Task: estimate the LAK result for a nickel-on-iridium substitution in γ-Ir2Zn11 (site fraction 1/4) (remark: doubtful: it includes the strain energy of another functional's geometry).
Answer: substitution energy 0.47 eV

Task: estimate the PBEsol result for Pb substituting for Mg (site 2 of 3) in MgSi (space group P-1) (1 in 18).
Answer: substitution energy 0.99 eV

Task: estimate the PBEsol result for a tin-on-indium substitution (site 1 of 2) in In3GaAl2Sb6 (space group P-4m2, #115) (site fraction 1/6) (remark: doubtful).
Answer: substitution energy 0.68 eV

Q: What does PBE give for In substituting for Zn in Na2ZnGeO4 (space group C2/m) (1 in 4)?
A: The substitution energy is 1.17 eV.